When Cl6 Fe2 Ni1 (No. 5) is calculated with r²SCAN+U+rVV10, the cell volume per atom is 21 Å3/atom.